First-principles data

crystal	symmetry	theory	result
Sb2Se2S	P21/m	DFT-PBEsol	mean atomic volume 25.8 Å³/atom
TiMoTc2	Fm-3m	DFT-r2SCAN	ρ(300 K) 10.5 μΩ cm
Hg4TaCl6	Ama2	r2SCAN+rVV10	E_f -1.05 eV/atom
Ba2ZnP2	Ibam	DFT-r2SCAN	crystal density 4.65 g/cm3; E_compound − E_competing phases -53 meV atom⁻¹; energy of cohesion 3.57 eV/atom
BiCuOI2	P4/nmm	rev-vdW-DF2	E_f -0.68 eV/atom
ScTe4	P4/mcc	r2SCAN+rVV10	crystal density 5.91 g/cm3; E_compound − E_competing phases 67 meV atom⁻¹; energy of cohesion 3.50 eV/atom; density of states at the Fermi level 0.36 per eV per atom
TlAg2GaTe4	I-4	r2SCAN+rVV10	net spin moment 0.00 μ_B/atom
yavapaiite-type BaGe(PO4)2	C2/m	DFT-r2SCAN	calculated VBM–CBM gap 5.34 eV
LiMg2Pd3Sb3	Imm2	DFT-r2SCAN	E_f -0.64 eV/atom
AgNO3·H2O	C2	r2SCAN+D4	CBM effective mass 1.24 m0
KMgP	P4/nmm	GW (G₀W₀@r2SCAN)	calculated VBM–CBM gap 3.04 eV
KCrSbO6	P21/m	DFT-r2SCAN	net spin moment 0.00 μ_B/atom